Calculated properties

Crystal	Space group	Theory	Result
Cu4Pd2Ca2P5	I4/mmm	r²SCAN	states at the Fermi level per eV per atom of its element (Ca 3d) 0.15; states at the Fermi level per eV per atom of its element (Pd 4d) 0.33; states at the Fermi level per eV per atom of its element (Cu 3d) 0.12; states at the Fermi level per eV per atom of its element (P 3p) 0.30
In3Ag2Y3	P-62m	r²SCAN	states at the Fermi level per eV per atom of its element (Y 4d) 0.79; states at the Fermi level per eV per atom of its element (Ag 4d) 0.054; states at the Fermi level per eV per atom of its element (In 5s) 0.038; states at the Fermi level per eV per atom of its element (In 5p) 0.40
AlCoZr4	P4/mcc	r²SCAN	states at the Fermi level per eV per atom of its element (Zr 4d) 1.16; states at the Fermi level per eV per atom of its element (Co 3d) 0.72; states at the Fermi level per eV per atom of its element (Al 3p) 0.48
Th6Mn23-type Yb6Fe23	Fm-3m	r²SCAN	states at the Fermi level per eV per atom of its element (Yb 5d) 0.55; states at the Fermi level per eV per atom of its element (Yb 4f) 2.81; states at the Fermi level per eV per atom of its element (Fe 3d) 0.55